First-principles data

Task: estimate the DFT-HSE06 result for interstitial Ta in diamond cubic Si (Fd-3m) (charge +1, spin 1, about C3v symmetry, nucleus: Si with 4 Si at 2.34 to 2.35 Å, 4.54 Å from the atom with the most spin, mean of 6 alike) (remark: the ground state is unsure; sensitive to the k-mesh; the isotropic part lacks core polarization).
Answer: isotropic ²⁹Si hyperfine coupling a -5.23 MHz and axial ²⁹Si hyperfine coupling b (A∥ = a + 2b) -0.14 MHz

Task: estimate the rev-vdW-DF2//r²SCAN+rVV10 result for the reaction MoO2Cl2 → MoO2Cl2* (between the inhibitors) at a full inhibitor layer of ethanethiol (bound by EtSH → C2H5S* + ½ H2; 5.9 per nm²) on Mo(110) (clean surface) (slab cell with a surface area of 1.54 nm²) (remark: not checked against measurements; the inhibitors move aside, over an unknown barrier).
Answer: reaction energy (from the separated reactants to the adsorbed products) -2.72 eV

Q: What does DFT-HSE06 give for F(C) in diamond (carbon) (minimum-energy configuration at every charge state)?
A: The relaxation volume (charge +1, Fermi level at the valence band top) is 6.2 Å³, the relaxation volume (charge +1, Fermi level at the conduction band bottom) is 7.0 Å³, the slope of the formation energy with tensile biaxial strain in the (001) plane (charge +1, Fermi level at the valence band top, minimum over orientations) is -338 meV/%, the slope of the formation energy with tensile biaxial strain in the (001) plane (charge +1, Fermi level at the valence band top, maximum over orientations) is -279 meV/%, the slope of the formation energy with tensile strain under uniaxial stress along [110] (charge +1, Fermi level at the valence band top, minimum over orientations) is -183 meV/% and the slope of the formation energy with tensile strain under uniaxial stress along [110] (charge +1, Fermi level at the valence band top, maximum over orientations) is -129 meV/%.

Task: estimate the r²SCAN+rVV10 result for MgCp2 adsorbed on bare Ir(111) (coverage 0.98 × 10¹⁴ cm⁻², molecular state) (remark: partly dissociated, with a bond stretched by over 18%).
Answer: shortest bond from adsorbate Mg to surface Ir 2.70 Å, shortest bond from adsorbate C to surface Ir 2.19 Å, largest change in Mg-C bond length on adsorption 0.527 Å, largest change in C-C bond length on adsorption 0.051 Å and largest change in C-H bond length on adsorption 0.021 Å

Q: What does r²SCAN+rVV10 give for one Sc atom on a substrate-free 1T-PtSe2 single layer with an isolated Se vacancy in the upper atomic plane of Se (TS for passing through the sheet)?
A: The deformation energy of the sheet is 3.51 eV.

Q: What does ωB97M-V/SMD//B3LYP-D4 give for the third transition state in the aqueous cleavage of the Si-O bond of SiF3-OB(OH)3⁻ (a cluster model of borosilicate glass) by acid hydrolysis with H3O⁺ (3 further explicit waters, etchant at 1 mol/L, associative path; at this point: H transfer)?
A: The Si-O Wiberg bond order (bond to the leaving group) is 0.62, the intrinsic atomic orbital charge on the central Si is 2.01 e and the intrinsic atomic orbital charge on the leaving O is -0.82 e.

Q: What does DFT-PBEsol give for the Σ5 (310)[001] symmetric tilt grain boundary in L12 Al3Sc (remark: not checked against measurements)?
A: The grain boundary energy is 0.972 J/m².

Task: estimate the ωB97M-V//ωB97X-D3(BJ) result for the gas-phase electron–MnF4 collision process yielding the MnF3⁺ fragment ion, a neutral F atom and 2 free electrons (remark: not checked against measurements).
Answer: thermochemical threshold energy at 0 K 14.18 eV